DFT results

Ga$_{3}$Ge$_{2}$O$_{14}$Sr$_{3}$Ta (P321); r2SCAN meta-GGA; average phonon frequency of the Sr atoms 132 cm-1; average phonon frequency of the Ga atoms 248 cm-1; average phonon frequency of the Ge atoms 300 cm-1; average phonon frequency of the Ta atoms 171 cm-1; average phonon frequency of the O atoms 455 cm-1